When trigonal Sc2VN3(10-10) surface [P-3m1, No. 164] (10.5 Å film) is calculated with LDA, the density of states within about 0.2 eV of the Fermi level is 0.394 states/eV per atom.